DFT results

Q: What does DFT (LDA) give for Zn substituting for Mg (10-fold site) in Mg4AuSn [R-3m] (1 in 16) (remark: doubtful: it includes the strain energy of another functional's geometry)?
A: The substitution energy is 0.71 eV.

Q: What does r²SCAN-L give for Bi substituting for Mg in MgC2 [P42/mnm] (1 in 16) (remark: doubtful: it includes the strain energy of another functional's geometry)?
A: The substitution energy is 5.05 eV.

Q: What does rVV10 give for a 2D sheet of GeO [Pca2_1] (1 layer)?
A: The ionization energy is 5.76 eV.

Task: estimate the r²SCAN+D3(BJ) result for a neutral Se monovacancy (V_{Se}) (site 2 of 2) in TaSe2H [R3m] (28-atom cell).
Answer: mean outward shift of the defect site's first shell of neighbours -0.123 Å and largest shift of a host atom 0.281 Å

Task: estimate the DFT (r2SCAN) result for Ti4GaC2S [P-6m2].
Answer: lattice constant a 3.136 Å, lattice constant c 12.27 Å, density 5.042 g/cm³, mean distance to the nearest neighbour 2.261 Å and shortest distance between two atoms 2.121 Å

Q: What does DFT (r2SCAN) give for a neutral As vacancy in Hf6CuAs2 [P31m] (27-atom cell)?
A: The density of states within about 0.4 eV of the Fermi level is 0.738 states/eV per atom.

Task: estimate the DFT (LDA) result for Sb4As2Te3Se [Cm] (remark: doubtful: it includes the strain energy of another functional's geometry).
Answer: energy of mixing from Sb2AsTe2 and Sb2AsSe2 in the C2/m structure 7.939 meV/atom

Q: What does r²SCAN+D3(BJ)+SOC give for Ga-site Sn (Sn_{Ga}) (site 2 of 5) in InGa5N5As [Cm] (1 in 15)?
A: The density of states within about 0.4 eV of the Fermi level is 0.068 states/eV per atom.